Simulation summary

stannite CoCu2SiS4 (biaxially strained by +1.6% in the (001) plane, cell otherwise fixed) was studied in optB88-vdW, where its density of electronic states g(E) within roughly 0.4 eV on either side of the Fermi level equals 0.383 states/eV per atom and its maximum local spin moment equals 2.125 Bohr magnetons.
Ti5NbHf2Si8 [#25] (-2.4% isotropic strain within the (010) plane) was studied in PBEsol, where its density of electronic states g(E) within roughly 0.4 eV on either side of the Fermi level equals 0.595 states/eV per atom, its energy difference ΔE with respect to the unstrained lattice equals 8.217 meV per atom and its avg. in-plane stress (+ = tension) equals -3.115 GPa.
Within vdW-DF, Ru4Ag2PtNi [#123] is found to have a density of electronic states g(E) within roughly 0.4 eV on either side of the Fermi level of 1.545 states/eV per atom.
VTaNb2O8 [#35] was studied in r2SCAN (remark: not the ground state), where its density of electronic states g(E) within roughly 0.4 eV on either side of the Fermi level equals 0.300 states/eV per atom, its spin polarization near EF equals 69.08 % and its maximum local spin moment equals 1.899 Bohr magnetons.
Within AM05, PtFe2Os [#123] is found to have a density of electronic states g(E) within roughly 0.4 eV on either side of the Fermi level of 1.112 states/eV per atom and a maximum local spin moment of 2.365 Bohr magnetons.
Within WC, In9ScLu2 [#164] is found to have a density of electronic states g(E) within roughly 0.4 eV on either side of the Fermi level of 0.438 states/eV per atom.
Within optB86b-vdW, NbSeTe [#156] (biaxially strained by +2.25% in the (0001) plane, cell otherwise fixed) (remark: doubtful) is found to have a density of electronic states g(E) within roughly 0.4 eV on either side of the Fermi level of 0.764 states/eV per atom.
Ta5W5N12 [P321] was studied in WC, where its density of electronic states g(E) within roughly 0.4 eV on either side of the Fermi level equals 0.354 states/eV per atom.
Within RPBE, Mo2Nb2Ge3Si5 [#38] is found to have a density of electronic states g(E) within roughly 0.4 eV on either side of the Fermi level of 0.305 states/eV per atom.
Ti2W2SeSTe6 [#6] (+0.75% isotropic strain within the (001) plane) was studied in PBEsol, where its density of electronic states g(E) within roughly 0.4 eV on either side of the Fermi level equals 0.450 states/eV per atom.
MnFeCo2Pt2Ni2 [P4/mmm] was studied in PBEsol, where its density of electronic states g(E) within roughly 0.4 eV on either side of the Fermi level equals 0.985 states/eV per atom, its spin polarization near EF equals -22.28 % and its maximum local spin moment equals 3.272 Bohr magnetons.
Within PBEsol, Sn2Si4C3Ge3 [P3m1] is found to have a density of electronic states g(E) within roughly 0.4 eV on either side of the Fermi level of 0.174 states/eV per atom.